We ran r²SCAN on Ir$_3$Zn$_2$Ga$_2$ (No. 166) and found that its unscreened plasma energy of free electrons is 5.13 eV, its least unscreened plasma energy over polarisations is 4.52 eV, its lowest plasmon is 19.20 eV, its plasmonic quality −ε1/ε2 at 633 nm is 0.45, its sunlight absorbed by an opaque piece is 34 % and its daylight through a 10 nm film is 27 %.